Computed values

| crystal | symmetry | case | functional | result |
|---|---|---|---|---|
| CdPd₃ | #139 | - | isotropic Eliashberg theory in r²SCAN | superconducting temperature by isotropic Eliashberg theory in r2SCAN 0.0 K |
| Cu₂In₃Pb | #51 | - | a learned potential, Reuss's bound at 300 K, on a structure that the potential relaxed and DFT didn't | Reuss bulk modulus at 300 K by a learned potential 59.8 GPa |
| 2H-LiSe₂Ta | - | - | HSE06 with spin-orbit coupling | excess of the least direct gap over the band gap by HSE06 with spin-orbit coupling 0.56 eV; narrowing of HSE06's band gap by spin-orbit coupling 0.04 eV |
| La₆MoO₁₂ | #148 | temperature: 300 | Boltzmann equation in PET-MAD, on a structure that the potential relaxed and DFT didn't | share of the lattice thermal conductivity that is tunnelling between modes at 300 K by the Boltzmann equation in a learned potential 22 %; share of the heat-carrying phonons' scattering that is by four-phonon collisions at 300 K by the Boltzmann equation in a learned potential 5 %; free path beyond which half of the heat is carried at 300 K by the Boltzmann equation in a learned potential 28.7 nm |
| CaLa₂Si₂Te₂ | #166 | - | r²SCAN | resistivity at 300 K of a square wire 8 nm wide in r2SCAN 52.5 μΩ cm |
| AsCrK₂ | #63 | - | r²SCANh | band gap by r2SCANh 1.54 eV; excess of the least direct gap over the band gap by r2SCANh 0.04 eV |
| Ca2CoTaO6 | R-3 | - | r²SCAN+U | net magnetic moment 0.00 μB per atom |
| B₂MoNb₂ | #127 | - | r²SCAN | volume 12.2 Å³ per atom |
| Ca2HfO4 | Pbam | - | an optimally tuned hybrid (PBE-based) | tuned share of exact exchange at short range 28.5 %; spread of the Wannier function that it's tuned on 1.15 Å² |
| AsBeHf | #129 | - | r²SCAN | formation energy -0.36 eV per atom |
| GeLi₈O₆ | #157 | - | HSE | net magnetic moment 0.00 μB per atom |
| elpasolite F₆GaNaRb₂ | - | - | r²SCAN | net magnetic moment 0.00 μB per atom |
| bismuth oxyselenide (Bi₂O₂Se) | #139 | - | HSE | calculated least direct gap 2.20 eV |
| Al₃F₁₃In₂K₂ | #12 | - | the Bethe-Salpeter equation (on r²SCAN's bands) | binding energy of the lowest singlet exciton by the Bethe-Salpeter equation 0.807 eV; height of the first bright exciton above the lowest singlet 0.000 meV; separation of the lowest singlet from the first that isn't dark 0.000 meV; total oscillator strength of the first bright exciton 3.04 per nm³; best-polarised oscillator strength of the first bright exciton 9.1 per nm³; height of the lowest singlet exciton above the lowest triplet 499.7 meV |
| CaPd₅ | #191 | - | r²SCAN+rVV10 | calculated band gap 0.00 eV |
| potassium tetrasilicate wadeite | - | - | HSE | calculated least direct gap 6.99 eV |
| Ag₂Ba₂Te₃ | #166 | - | r²SCAN+rVV10 | mean electron effective mass 0.53 electron masses |
| Bi₃IrRh₂Zr₃ | #156 | - | HSE | calculated band gap 1.44 eV |
| CoRuP2 | Pmn21 | - | r²SCAN | density 7.35 g/cm³; cohesive energy 5.01 eV/atom; states at Fermi level 0.235 per eV per atom |
| H₈RuSr | #11 | - | r²SCAN+rVV10 | net magnetic moment 0.00 μB per atom |
| I₂O₂Sr₃ | #12 | - | r²SCAN+rVV10 | mean electron effective mass 0.59 electron masses |
| Hg₅O | #164 | - | r²SCAN+rVV10 | formation energy -0.08 eV per atom |
| NbGa3 | I4/mmm | - | r²SCAN | logarithmic mean energy of the phonons that couple 18.8 meV; product of λ and the phonons' mean square energy in r2SCAN 48 meV² |
| BaGeNi₂ | #194 | - | r²SCAN | phonon-limited resistivity at 300 K along the best direction 14.02 μΩ cm; ratio of the highest to the lowest resistivity by direction 29.78; phonon-limited resistivity at 77 K by Ziman's formula in r2SCAN 3.92 μΩ cm; rise of the phonon-limited resistivity with temperature at 300 K in r2SCAN 0.35 % per K; Drude lifetime of the electrons at 300 K in r2SCAN 9.8 fs; plasma energy in r2SCAN 4.92 eV |
| Sr2Au3Hg | Cm | - | r²SCAN | calculated band gap 0.00 eV |
| CaH₆IrZn | #216 | - | r²SCAN | formation energy -0.27 eV per atom |
| Cl₄LiOTa | #12 | - | r²SCAN+rVV10 | formation energy -2.07 eV per atom |
| As₂GeS | #31 | - | r²SCAN+rVV10 | net magnetic moment 0.00 μB per atom |
| germanium disulfide (GeS₂) | #122 | - | r²SCAN | net magnetic moment 0.00 μB per atom |
| CaSe₂Y | #123 | - | r²SCAN | phonon-limited resistivity at 300 K along the best direction in r2SCAN 20.46 μΩ cm; ratio of the highest to the lowest resistivity by direction in r2SCAN 1.37; phonon-limited resistivity at 77 K by Ziman's formula in r2SCAN 4.62 μΩ cm; rise of the phonon-limited resistivity with temperature at 300 K in r2SCAN 0.35 % per K; Drude lifetime of the electrons at 300 K in r2SCAN 9.0 fs; plasma energy in r2SCAN 4.66 eV |
| CuIrO2 | R-3m | - | r²SCAN | net magnetic moment 0.00 μB per atom |
| F₂HgLi₂O | #36 | - | r²SCAN, for one domain at 0 K | size of the longitudinal piezoelectric coefficient d along c 1.0 pC/N |